| Compound | Symmetry | Method | Calculated band gap [eV] |
|---|---|---|---|
| trigonal Mg6S2Se3Te | P3m1, No. 156 | PBEsol | 1.26 |